Calculated properties

When Zr on the Si site (ZrSi) in 4H-SiC (4H polytype, quasi-cubic (k) Si site, neutral, 1e20 defects/cm³) is calculated with r2SCAN + T-matrix and Boltzmann transport (remark: this method missed its lab check), the mean defect-induced phonon scattering rate at 2 THz is 1.0 ns⁻¹, the mean defect-induced phonon scattering rate at 3 THz is 11 ns⁻¹, the mean defect-induced phonon scattering rate at 4 THz is 250 ns⁻¹, the mean defect-induced phonon scattering rate at 6 THz is 150 ns⁻¹, the mean defect-induced phonon scattering rate at 8 THz is 87 ns⁻¹ and the mean defect-induced phonon scattering rate at 12 THz is 71 ns⁻¹.